DFT results

Formula  Symmetry  System  Method  V_Pt formation energy (RPA-corrected) [eV]
HoPt$_{3}$  Pm$\bar{3}$m  neutral Pt vacancy ($\mathrm{V_{Pt}}$)  r2SCAN with the RPA's correction  1.95